First-principles data

Task: estimate the DFT-r2SCAN result for lanthanum copper antimonide (LaCuSb) (P63/mmc, hexagonal).
Answer: volume 24.9 Å³ per atom

Q: What does r2SCAN+rVV10 give for KSr4Ti2Ta6Ru16Sn8 (I4/mmm, tetragonal)?
A: The energy of formation is -0.48 eV per atom.